Computed values

triclinic HgMg$_{2}$ZnS$_{2}$Te$_{2}$ [P1, triclinic] | TPSS (remark: doubtful: it includes the strain energy of another functional's geometry) | energy relative to the composition-weighted average of HgZn$_{3}$S$_{2}$Te$_{2}$ and HgMg$_{3}$S$_{2}$Te$_{2}$ in their Cm forms 28.64 meV atom⁻¹